Computed values

Formula; System; Functional; Remark; Common logarithm of the forward reaction rate coefficient (per second, from the adsorbed state) at 250 °C
bare Pt(111) surface; reaction SiMe3(NMe2) → SiMe3* + NMe2* (SiMe3(NMe2) = (dimethylamino)trimethylsilane), A = 1.07 nm², P = 10 Pa; transition-state theory on rev-vdW-DF2//r2SCAN+rVV10; "this method missed its lab check on sticking probabilities; its electronic state is in doubt; with estimated vibrations"; 2.8